* monoclinic HfO₂ (P2₁/c, #14), C-on-O substitution (C_O), 3-fold Hf-coordinated O site, mean distance 2.08 Å, total magnetic moment 0 μB for q = +4 and 1 μB for q = +3, metastable configuration for q = +3: HISS (remark: it has rearranged away from the named sites; the host also self-traps holes; such barriers missed their lab check, and real ones can be far lower) classical capture barrier from the configuration-coordinate curves (hole capture at charge +3) 0.51 eV, Marcus capture barrier (hole capture at charge +3) 0.67 eV
* monoclinic O₂Zr (P2₁/c, #14), Rh-on-Zr substitution (Rh_Zr), spin state with total moment 0 μB for defect charge -1 and 1 μB for defect charge -2: HSE06 (remark: one charge is never the lowest (negative U); the host also self-traps holes; such barriers missed their lab check, and real ones can be far lower) classical capture barrier from the configuration-coordinate curves (hole capture at charge -2) 1.78 eV, Marcus capture barrier (hole capture at charge -2) 1.44 eV
* diamond cubic Si (Fd-3m), interstitial Ge, net spin 1 μB at charge +1 and 0 μB at charge 0, in a metastable form at charge +1: r2SCAN (remark: one charge is never the lowest (negative U); one vibration describes it poorly; from an extrapolated curve; such barriers missed their lab check, and real ones can be far lower) classical capture barrier from the configuration-coordinate curves (electron capture at charge +1) 0.26 eV
* wurtzite GaN (P6₃mc, #186), gallium–nitrogen divacancy (V_Ga–V_N), spin state with total moment 0 μB for defect charge 0 and 1 μB for defect charge -1: r2SCAN (remark: a lower electronic state was found; the carrier changes its orbital on the way; from an extrapolated curve; such barriers missed their lab check, and real ones can be far lower) classical capture barrier from the configuration-coordinate curves (electron capture at charge 0) 0.05 eV